ZrTa3Nb4N8 in P3m1, ε_biax = +1% in the (0001) plane by LAK => density of states within about 0.4 eV of the Fermi energy 0.223 states/eV per atom
NbWMo2Se8 in Pmm2, ε_biax = +1.5% in the (010) plane by PBE+D3(BJ) (remark: doubtful) => density of states within about 0.4 eV of the Fermi energy 0.272 states/eV per atom
Cd2TeSe in P4mm by PBE+rVV10L => density of states within about 0.4 eV of the Fermi energy 0.190 states/eV per atom
C14 HfAl2, ε_biax = +1.6% in the (0001) plane by DFT-PBE => density of states within about 0.4 eV of the Fermi energy 0.390 states/eV per atom, total energy per atom referenced to zero strain 6.992 meV/atom, mean biaxial stress (tension positive) 3.971 GPa
Nb2WMoSe8 in Imm2 by LAK => density of states within about 0.4 eV of the Fermi energy 0.374 states/eV per atom
LiMn2O4 in Fd-3m by RPBE => density of states within about 0.4 eV of the Fermi energy 0.328 states/eV per atom, degree of spin polarisation around EF -93.35 %, maximum local spin moment 2.339 Bohr magnetons
TaNbW2Se8 in P-6m2 by r2SCAN+rVV10 => density of states within about 0.4 eV of the Fermi energy 0.352 states/eV per atom
CrN (chromium nitride) in I4/mmm by DFT-PBEsol (remark: doubtful) => density of states within about 0.4 eV of the Fermi energy 0.635 states/eV per atom